DFT results

| Crystal | Space group | Functional | Remark | Energy of formation [eV per atom] |
|---|---|---|---|---|
| Hf3TiC4 | Cmmm | MACE-MPA-0 (machine-learned potential) | - | -0.96 |
| orthorhombic TaTi | Cmmm, orthorhombic | GGA-PBE | doubtful: it includes the strain energy of another functional's geometry | 0.07 |
| rhombohedral Al₉ErNi₃ | R32, rhombohedral | GGA-PBE | - | -0.52 |
| trigonal ordered In₀.₂₅Ga₀.₇₅Te | P3m1, trigonal | r²SCAN+D3(BJ) | doubtful: it includes the strain energy of another functional's geometry | -0.41 |